First-principles data

* La2Ir3AgGe4 (P-4m2): r2SCAN meta-GGA calculated band gap E_g 0.0 eV
* Rh2Te2IBr (Cm): HSE06 hybrid DFT calculated band gap E_g 1.2 eV